| compound | symmetry | case | theory | remark | energy relative to the P2/m ordering with 46% unlike pairs [meV per atom] |
|---|---|---|---|---|---|
| orthorhombic HfSnK2Se4 | Imma | - | LDA | doubtful: it includes the strain energy of another functional's geometry | 11.24 |
| orthorhombic Sc4PAsBi2 | Imma | ordering with C2/m symmetry, 46% of pairs unlike | LDA | doubtful: it includes the strain energy of another functional's geometry | 4.713 |
| triclinic Sr4As2ClBr | P-1 | - | HSE06 | - | 36.23 |
| orthorhombic SnY4PTe2 | Cmmm | ordering with P2/m symmetry, 62% of pairs unlike | HSE06 | doubtful: it includes the strain energy of another functional's geometry | 58.02 |